Simulation summary

Calculations on Cu$_2$HgGeS$_2$Te$_2$ (1 1 0) [Fmm2] (8.7 Å film) with HSE (remark: doubtful: the cells may differ in a second way, such as a distortion that only some of them made, so their differences needn't come from the stated change) yield a theoretical band-gap energy of 0.3 eV.